Simulation summary

compound, symmetry, system, theory, remark, result
InSbSe4, P2/m, "substitutional Br impurity at the Se site (next to 2 In, 1 Sb and 1 Se), on 1 of 16 sublattice sites", rVV10, -, lattice constant a 5.730 Å; lattice parameter b 3.991 Å; c 6.962 Å; mean distance between the dopant and its 4 nearest neighbours 3.065 Å; relative change in mean atomic volume 1.526 %
LiCO2, P21/c, -, DFT (PBEsol), -, c 9.843 Å; lattice parameter β (conventional cell) 113.6 degrees
BaMg2O3(100), Immm, 7.1 Å thick film, HSE06 hybrid DFT, -, calculated electronic band gap 3.86 eV
Zr3Ag5(110), P4/mmm, 7.1 Å thick film, HSE06 hybrid DFT, doubtful: it includes the strain energy of another functional's geometry, γ_surf 1.27 J m-2
Cu2SnS3(010), Imm2, 17.1 Å thick film, r2SCAN-L, -, calculated electronic band gap 0.00 eV
CaRu2SiP, Fmm2, -, r2SCAN meta-GGA, -, DOS within ~0.4 eV of EF 0.425 states/eV per atom
HfZrTiPd4As4, Pm, "substitutional Y impurity at the Zr site, on 1 of 4 sublattice sites", PET-MAD-S 1.6 (machine-learned potential), -, ΔE_sub -0.45 eV
Ba2MgPtO6, Fm-3m, "neutral Ba vacancy, 30-atom cell, from the pure elements", MACE-MPA-0 (machine-learned potential), -, defect formation enthalpy ΔHf 8.15 eV
ordered Mg0.25Cd0.75Te, Pmm2, -, r2SCAN meta-GGA, -, lattice constant a 4.629 Å; lattice parameter b 9.243 Å; c 6.521 Å
CaAgAl6, P4/mmm, -, r2SCAN meta-GGA, -, DOS within ~0.4 eV of EF 0.226 states/eV per atom
La3AlO, Pm-3m, "neutral Al vacancy, 40-atom supercell, elemental reference states", AM05, doubtful: it includes the strain energy of another functional's geometry, defect formation enthalpy ΔHf 2.62 eV
CsHg2GaTe4(001), I222, 14.1 Å thick film, r2SCAN meta-GGA, -, γ_surf 0.12 J m-2
TaW4Si10, I4/mmm, "Re substituting for W (site 1 of 2), 12.5% Re", DFT (PBEsol), -, DOS within ~0.4 eV of EF 0.178 states/eV per atom
FePt3Ga(010), C2/c, 14.5 Å thick film, DFT (PBEsol), -, γ_surf 2.18 J m-2
HfPtS4, C2/m, -, PET-MAD-S 1.6+D3(BJ) (machine-learned potential), -, formation energy from the elements -1.18 eV atom⁻¹
Hf2Se3, P-31c, "neutral Hf vacancy (site 2 of 3), 40-site supercell, μ_Hf at the Hf-rich limit", r2SCAN meta-GGA, -, defect formation enthalpy ΔHf 0.32 eV